1. monoclinic ZrO2 in P21/c, Nb on Zr's site next to a vacancy of O, charge 0, spin 1/2, on the O site with 4 Zr at a mean 2.21 Å, about C1 symmetry, nucleus: Zr with 6 O at 2.04 to 2.25 Å, 3.46 Å from the atom with the most spin: HSE06 (remark: hardly checked against measurements for such a metal; the isotropic part is numerically unsure by about 3 MHz; the isotropic part lacks core polarization) a_iso(⁹¹Zr) 7.45 MHz